RP-type layered perovskite Sr2TiO4, single-domain I4/mmm phase at 0 K, (001) thin film with 0% in-plane biaxial strain, axes as in the undistorted RP cell, a ≤ b, strain held fixed by PBEsol (remark: the same calculation in r2SCAN+rVV10 missed its lab check) => orientationally averaged static dielectric constant 65.0, static dielectric constant perpendicular to the film 19.9, static dielectric constant along a 87.5, b-axis static dielectric constant 87.5, static relative permittivity along the c axis 19.9
monoclinic (P21/c) ZrO2 where Y and Si occupy 6.25% and 3.12% of the cation sites and compensating vacancies occupy 1.56% of the O sites, cell and ions relaxed to zero stress, single Zr29Y2SiO63 SQS cell by LDA => mean static dielectric constant at fixed strain 19.1, smallest principal static relative permittivity, strain-clamped 16.3, intermediate principal static dielectric constant at constant strain 19.2, largest principal static dielectric constant at fixed strain 21.6